Computed values

We ran r2SCAN on r2SCAN+rVV10 geometries on an I atom (bonded to 3 Co of the surface; one of 4 alike) of reacted SiI4 (split into Si (on Co) and 4 × I (on Co)) on uncovered (0001) face of cobalt (coverage 1.19 per nm²) (remark: other products may be lower) and found that its Q_Bader of I (ground state) is -0.31 e, its I Bader charge (core-hole state, incl. hole charge) is 0.03 e, its Bader electron gain ΔN of the adsorbate in response to core ionization (overestimates the transferred charge) is 0.78 and its max–min spread in initial-state I 3d5/2 chemical shifts among like atoms is 0.23 eV. When a Ga atom (bonded to 5 O; 2.90 Å from the defect) at an O vacancy holding two H (charge +2; as one H on metal and a hydroxyl; the missing O was bonded to 3 Ga; nearest metals Ga at 1.6 Å, Ga at 2.6 Å, Ga at 3.0 Å, Ga at 3.3 Å and Ga at 3.3 Å) in amorphous GaZnO_x (Ga/Zn = 5/1) is calculated with HSE06 on r2SCAN geometries (remark: such values missed their lab check; a learned potential made the glass), the ⁷¹Ga quadrupole coupling constant (C_Q) is -17.7 MHz. When W at the Ni position in dinickel silicide (Pnma) (the lowest of the inequivalent sites, rich limits set by the pure elements or spontaneous vacancies, ignoring other compounds) is calculated with RPBE on r2SCAN geometries (remark: not checked against measurements), the dissolution energy of W from bulk W (Ni-rich) is 1.36 eV and the dissolution energy of W from bulk W (Si-rich) is 0.59 eV. We ran r2SCAN+rVV10 on Sr-deficient perovskite SrZrO3 with 1 Sr-site vacancy and 2 Sr-site La per 8 f.u. (lowest arrangement found, stress-free, space group Pm) (remark: not checked against measurements) and found that its maximum O displacement from the ideal position is 0.58 Å. When an O atom (bonded to 3 Ga; 2.62 Å from the defect) at interstitial H (charge +1; as a hydroxyl; nearest metals Ga at 2.4 Å, Ga at 2.4 Å, Ga at 2.7 Å, In at 3.1 Å and Ga at 3.1 Å) in a-In–Ga–Zn–O with cation ratio In:Ga:Zn = 1:4:1 is calculated with HSE06 on r2SCAN geometries (remark: such values missed their lab check; a learned potential made the glass), the electric quadrupole coupling constant C_Q of the O-17 nucleus is 4.71 MHz. We ran optB88-vdW//rev-vdW-DF2 on the elementary step Co(CH2CHCH2)(CO)3* → Co(CH2CHCH2)(CO)2* + CO* on CoSi(100) (Co/Si termination) precovered with 6.4 Cl per nm² (1.56 nm² cell) (remark: the same calculation in rev-vdW-DF2 missed its lab check on clean surfaces' barriers; the barrier may be too high, as the path starts above the reactants' lowest state; the saddle has no imaginary mode on a rigid slab; the surface itself rearranges; the layer rearranges into a higher form than its reference, and a lower one may exist) and found that its transition-state energy relative to the gas-phase reactant is 0.30 eV. When Re on Al's site in rhombohedral LaAlO3 (R-3c) (in the growth that favours it most, with chemical potentials relative to the elements of 0 eV for Re and -4.56 eV for Al) is calculated with r2SCAN with HSE06 band edges (remark: not checked against measurements), the E_form at the VBM (q = +4) is -7.30 eV, the E_form at the VBM (q = +3) is -5.84 eV, the E_form at the VBM (q = +2) is -3.93 eV, the E_form at the VBM (q = +1) is -1.58 eV, the E_form at the VBM (q = 0) is 2.59 eV and the E_form at the VBM (q = -1) is 7.19 eV. When the band of the symmetric Si-N stretch of NH bonded to two Si (mixed with the antisymmetric Si-O stretch of O bonded to C and Si; the lower in wavenumber of 2 such; one mode per cell) at the reacting site after the step N-H* + Si(nPr)(OMe)3 → N-Si(nPr)(OMe)2* + MeOH on β-Si3N4(0001) with 6.0 NH2/nm² and 6.0 NH/nm² (1.5 nm² cell) is calculated with rev-vdW-DF2 (remark: not checked against measurements; the product may have lower forms), the IR band intensity per simulation cell (electric field along the surface normal) is 9.2 km/mol.